First-principles data

hydroxylated (101) surface of α-cristobalite SiO2, 4.9 OH nm⁻², all single silanols, reaction O-Hf(NEtMe)3* → O-Hf(NEtMe)(NMeCHMe)* + HNEtMe (hydrogen transfer between ligands; following O-H* + Hf(NEtMe)4 → O-Hf(NEtMe)3* + HNEtMe; the grafted Hf is bonded to one O and one OH of the surface), 1.63 nm² slab cell by rev-vdW-DF2//r²SCAN+rVV10 (remark: not checked against measurements) -> forward activation energy 1.38 eV